formula; space group; theory; energy relative to the rock-salt phase [meV/atom]
hexagonal SrO (strontium monoxide); P63/mmc; AM05; 55.17